Simulation summary

According to transition-state theory on ωB97M-V//r2SCAN+rVV10, the etch step (*N)2(*NH)SiF + HF(g) → (*N)2SiF2···*NH2 (HF adding across the Si-N back bond (to *NH)) on NH2/NH-terminated β-Si3N4(0001) (6.0 and 6.0 nm⁻², respectively) (lateral cell area of 1.50 nm²) (remark: r2SCAN+rVV10 missed its lab check on barriers) has a log10 of the rate per empty site in s⁻¹ for gas-phase reactant at 1 Torr crossing the barrier at 250 °C of -5.0, a log10 of the rate per empty site in s⁻¹ for gas-phase reactant at 1 Torr crossing the barrier at 600 °C of -2.1, a log10(k/s⁻¹) from the adsorbed state at 25 °C of -11.3, a log10(k/s⁻¹) from the adsorbed state at 250 °C of -1.1 and a log10(k/s⁻¹) from the adsorbed state at 600 °C of 4.4.

At the transition-state theory on HSE06-D3(BJ)//r2SCAN+rVV10 level, the etch step (*Si)SiCl3 + Cl(g) → *Si• + SiCl4(g) (Cl• breaking the last Si-Si back bond; once the site has reacted with 2 HCl) on Si(100)-(2×1), with one H on each dimer atom (1.18 nm² cell) (remark: this method missed its lab check on barriers; a barrierless path may exist; its electronic state is in doubt; semilocal DFT tends to lower or remove radicals' barriers; the path was followed in a higher electronic state; without the halogen atom's spin-orbit coupling) shows a log10 of the rate per empty site in s⁻¹ for gas-phase reactant at 1 Torr crossing the barrier at 25 °C of -0.5, a log10 of the rate per empty site in s⁻¹ for gas-phase reactant at 1 Torr crossing the barrier at 250 °C of 1.6 and a log10 of the rate per empty site in s⁻¹ for gas-phase reactant at 1 Torr crossing the barrier at 600 °C of 2.8.

According to transition-state theory on ωB97M-V//r2SCAN+rVV10, the ligand transfer F* + GeCl4 → Cl* + GeFCl3, which hands Cl to a top Al atom (originally bonded to 2 O and 2 F) on fluorinated α-Al2O3(0001), with 10.2 F per nm² (1.37 nm² cell) (remark: r2SCAN+rVV10 missed its lab check on barriers; the products lie above the transition state; the starting site has a lower form) has a log10 of the rate per empty site in s⁻¹ for gas-phase reactant at 1 Torr crossing the barrier at 150 °C of -0.2, a log10 of the rate per empty site in s⁻¹ for gas-phase reactant at 1 Torr crossing the barrier at 250 °C of 0.0, a log10 of the rate per empty site in s⁻¹ for gas-phase reactant at 1 Torr crossing the barrier at 350 °C of 0.2, a log10(k/s⁻¹) from the adsorbed state at 150 °C of 6.4, a log10(k/s⁻¹) from the adsorbed state at 250 °C of 7.5 and a log10(k/s⁻¹) from the adsorbed state at 350 °C of 8.2.

According to transition-state theory on rev-vdW-DF2//r2SCAN+rVV10, the etch step (*Si)Ge(OH)3 + H2O(g) → *SiH + Ge(OH)4(g) (H2O breaking the last Ge-Si back bond; once the site has reacted with 2 H2O) on (2×1) Si0.5Ge0.5(100) with one hydrogen atom chemisorbed on each atom of the surface dimers (surface Ge with pre-reaction bonds to O of 1.78, 1.79 and 1.80 Å and to Si of 2.39 Å, of which the 2.39 Å one breaks, lateral cell area 1.22 nm²) (remark: r2SCAN+rVV10 missed its lab check on barriers; a lower path may exist; one random arrangement of the alloy) has a log10 reaction rate (s⁻¹ per free site, from gas, 1 Torr, 25 °C) of -22.9, a log10 reaction rate (s⁻¹ per free site, from gas, 1 Torr, 250 °C) of -12.3, a log10 reaction rate (s⁻¹ per free site, from gas, 1 Torr, 600 °C) of -6.5, a log10(k/s⁻¹) for barrier crossing from the adsorbed state at 25 °C of -19.4, a log10(k/s⁻¹) for barrier crossing from the adsorbed state at 250 °C of -6.1 and a log10(k/s⁻¹) for barrier crossing from the adsorbed state at 600 °C of 1.0.

At the transition-state theory on HSE06-D3(BJ)//r2SCAN+rVV10 with a ωB97M-V cluster correction level, the reaction O-Ti(OEt)3* + H → O-Ti(OEt)2* + EtOH (ligand's removal by a hydrogen atom; following O-H* + Ti(OEt)4 → O-Ti(OEt)3* + EtOH; the grafted Ti is bonded to one O of the surface) on (101)-oriented alpha-cristobalite SiO2 with a silanol number of 4.9 OH/nm2 (all single silanols) (periodic cell with a 1.63 nm² cross section) (remark: not checked against measurements) shows a log10 reaction rate (s⁻¹ per free site, from the gas, 1 Torr, 100 °C) of -0.4, a log10 reaction rate (s⁻¹ per free site, from the gas, 1 Torr, 200 °C) of 0.7, a log10 reaction rate (s⁻¹ per free site, from the gas, 1 Torr, 300 °C) of 1.3 and a log10 reaction rate (s⁻¹ per free site, from the gas, 1 Torr, 400 °C) of 1.8.

According to transition-state theory on rev-vdW-DF2//r2SCAN+rVV10, the reaction AsCl3(g) → AsCl2* + Cl* (dissociative adsorption; the two halves go to the two atoms of one dimer) at whichever two nearby dimer atoms give the lowest path (bare Ge and bare Ge) on bare Ge(001)-2×1 surface (2.56 nm² slab cell) (remark: r2SCAN+rVV10 missed its lab check on barriers) has a base-10 logarithm of the per-site rate (s⁻¹, per free site) of barrier crossing from the gas at 1 Torr and 300 °C of 4.5, a base-10 logarithm of the per-site rate (s⁻¹, per free site) of barrier crossing from the gas at 1 Torr and 400 °C of 4.0, a base-10 logarithm of the per-site rate (s⁻¹, per free site) of barrier crossing from the gas at 1 Torr and 500 °C of 3.6, a log10(k/s⁻¹) from the adsorbed state at 300 °C of 11.8, a log10(k/s⁻¹) from the adsorbed state at 400 °C of 11.9 and a log10(k/s⁻¹) from the adsorbed state at 500 °C of 11.9.

At the transition-state theory on RPBE//r2SCAN+rVV10 level, the reaction SiH4 → SiH3* + H* (dissociative adsorption) on clean monoclinic HfO2(-111) (periodic cell with a 1.31 nm² cross section) (remark: r2SCAN+rVV10 missed its lab check on barriers; a higher saddle may lie on the way) shows a log10 reaction rate (s⁻¹ per free site, from the gas, 1 Torr, 300 °C) of -2.9 and a log10 reaction rate (s⁻¹ per free site, from the gas, 1 Torr, 400 °C) of -2.2.

At the transition-state theory on RPBE//r2SCAN+rVV10 level, the etch step *GaBr2 + HBr(g) → *GaBr2-Br + H (on 1 As), where Br is shared with In (HBr splitting its H-Br bond; once the site has reacted with 2 HBr) on bare (110)-oriented In0.5Ga0.5As substrate (periodic slab with a lateral area of 1.46 nm²) (remark: not checked against measurements; the alloy is an ordered stand-in; the molecule first splits at other atoms) shows a log10 reaction rate (s⁻¹ per free site, from gas, 1 Torr, 600 °C) of 1.2, a log₁₀ k at 25 °C from an intermediate, k in s⁻¹ of -2.5, a log₁₀ k at 250 °C from an intermediate, k in s⁻¹ of 4.0 and a log₁₀ k at 600 °C from an intermediate, k in s⁻¹ of 7.5.